Simulation summary

r²SCAN+rVV10 predicts that bare Ni(110) following hydrogen adsorption, 23.6 × 10¹⁴ cm⁻² H added (0.68 nm² cell) (remark: from a provisional projection; its electronic state is in doubt) has a mean ICOHP for H-Ni pairs where the added H binds to 2 Ni of -1.94 eV and an average H–Ni ICOBI of added H atoms coordinated to 2 Ni of 0.30.